formula, symmetry, theory, formation energy [eV atom⁻¹]
AgCo5Y12, Immm, r2SCAN, -0.1
Ba12Sb5P2, C2/m, r²SCAN+rVV10, -1.1
UPbBa3S6, R-3c, r²SCAN+rVV10, -2.0
La2CoSi2, C2/m, r2SCAN, -0.6
Ru3AlGe2, P4/mmm, r2SCAN, -0.4
Ga6Ir4Y, P-6m2, r2SCAN, -0.6
Ag2RhMg3, P-3m1, r2SCAN, -0.3
BaLiSb, P63/mmc, r²SCAN+rVV10, -1.1
Mg2O5S, C2/m, r2SCAN, -2.3
Pt5Ni, P4/mmm, r2SCAN, -0.1
Mg2CuAu4In, R-3m, r2SCAN, -0.4
Ca2GeP2, P21/c, r2SCAN, -1.0
Ga2IrBa, Cmcm, r2SCAN, -0.6
SrTeF6, C2/m, r2SCAN, -2.9
SnCaO2S, P4mm, r2SCAN, -2.1
C6H15SSb, P31c, r²SCAN+rVV10, -0.1
Ir2Rh3Co4, C2/m, r2SCAN, 0.0
NbTlFr2O4, I-4, r2SCAN, -2.1
Np3GaTl2O12, P-1, r²SCAN+U, -2.3
C16H40As2N2Se6, P-1, r²SCAN+rVV10, -0.2
CoZr3Hf3Sb2, P-62m, r2SCAN, -0.6
GaAuS2, R-3m, r2SCAN, -0.5
PdKAs, C2/m, r²SCAN+rVV10, -0.5
Al3Pd2La2, C2/m, r2SCAN, -0.8
AgIr2La2, Immm, r2SCAN, -0.6
Co2BaCsBr8, P-1, r²SCAN+U+rVV10, -1.2
Cs4As2S5, Cm, r²SCAN+rVV10, -1.0
HoLiS2, R-3m, r2SCAN, -2.1
GaNiSc4, C2/c, r2SCAN, -0.4
C10H16CaCuO10, P-1, r²SCAN+rVV10, -0.8
C12H10Br4Hg2N4, P-1, r²SCAN+rVV10, -0.1
Au2MnMg, P4/mmm, r2SCAN, -0.5